DFT results

Compound; Symmetry; Case; Functional; Result; observed
o-HfO2; Pca21; -; r2SCAN; "lattice constant a 5.247 Å; lattice constant b 5.030 Å; lattice constant c 5.059 Å; density 10.47 g/cm³; mean distance to the nearest neighbour 2.060 Å; shortest distance from Hf to its first shell of neighbours 2.032 Å"; HfO2 (phase not stated): density 10.2 g/cm³
rhombohedral ScGaZnO4 (scandium gallium zinc oxide); R3m; -0.75% biaxial strain in the (0001) plane; r2SCAN; "lattice constant a 3.247 Å; lattice constant c 25.69 Å; density 5.184 g/cm³; mean distance to the nearest neighbour 1.961 Å; shortest distance from Zn to its first shell of neighbours 1.954 Å; longest distance from Zn to its first shell of neighbours 1.980 Å"; -
monoclinic Hf2AlSi2 (hafnium aluminum silicide); C2/m; -; r2SCAN; "lattice constant a 6.767 Å; lattice constant b 7.752 Å; lattice constant c 3.839 Å; density 8.812 g/cm³; mean distance to the nearest neighbour 2.555 Å; mean distance from Si to its 9 nearest neighbours 2.668 Å"; -
ThCdNAs; R-3m; -; HSE06; "lattice constant a 4.185 Å; lattice constant c 32.94 Å; density 8.641 g/cm³; mean distance to the nearest neighbour 2.445 Å; shortest distance from Th to its first shell of neighbours 2.279 Å; longest distance from Th to its first shell of neighbours 2.473 Å"; -